Computed values

* a Ga vacancy near the interface of pseudomorphic Al0.5Ga0.5N on GaN(0001), 1.0 Å into the Al0.5Ga0.5N from interface 2, the N face, (000-1), of GaN against Al0.5Ga0.5N, at a site bonded to 4 N: r2SCAN meta-GGA (remark: one site in one model; a metastable level in HSE06; the defect moves or rebonds away from this site; the same calculation in HSE06 missed its lab check) trap energy ET − EV for the +3/+2 transition, with respect to the GaN valence band 0.28 eV
* O vacancy plus Cl close to the interface between SiO₂ and a polar face of GaN, 0.7 Å inside the a-SiO₂ layer, measured from interface 1 with the Ga-face (0001) of GaN: r2SCAN meta-GGA (remark: one site in one model; one charge is only metastable; the same calculation in HSE06 missed its lab check) trap energy ET − EV for the +1/0 transition, with respect to the GaN valence band 2.37 eV
* V_N–2H complex near the Al₂O₃/GaN(0001) interface, depth 1.5 Å in the GaN, Ga-polar (0001) face against Al₂O₃, interface 1: TASK (remark: one site in one model; a metastable level in HSE06; the passivant doesn't stay bonded at the defect; the defect moves or rebonds away from this site; includes a wider rearrangement of the stack; its depth differs with its charge; the same calculation in HSE06 missed its lab check) trap energy ET − EV for the +3/+2 transition, with respect to the GaN valence band 2.13 eV
* an N vacancy near the interface of HfO2 on GaN(0001), 4.1 Å into the GaN from interface 1, the Ga face, (0001), of GaN against HfO2, at a site bonded to 4 Ga: TASK (remark: one site in one model; a metastable level in HSE06; the same calculation in HSE06 missed its lab check) trap energy ET − EV for the +3/+2 transition, with respect to the GaN valence band 0.16 eV, trap energy ET − EV for the +1/0 transition, with respect to the GaN valence band 2.59 eV, trap energy ET − EV for the 0/-1 transition, with respect to the GaN valence band 2.57 eV
* interstitial hydrogen close to the interface between Si₃N₄ and GaN(11̄00), 0.0 Å into the GaN layer from interface 2, coordination 1 N (q = +1) and 1 Si (q = -1): r2SCAN meta-GGA (remark: one site in one model; one charge is only metastable; its depth differs with its charge; the same calculation in HSE06 missed its lab check) trap energy ET − EV for the +1/-1 transition, with respect to the GaN valence band 2.86 eV
* V_Ga near the interface of pseudomorphic Al₀.₂₅Ga₀.₇₅N on GaN(0001), interface 2: N-polar GaN(0001̄) in contact with Al₀.₂₅Ga₀.₇₅N, site 3.5 Å into Al₀.₂₅Ga₀.₇₅N with 4 N neighbours: r2SCAN meta-GGA (remark: one site in one model; the same calculation in HSE06 missed its lab check) trap energy ET − EV for the 0/-1 transition, with respect to the GaN valence band 0.88 eV, trap energy ET − EV for the -1/-2 transition, with respect to the GaN valence band 1.25 eV, trap energy ET − EV for the -2/-3 transition, with respect to the GaN valence band 1.63 eV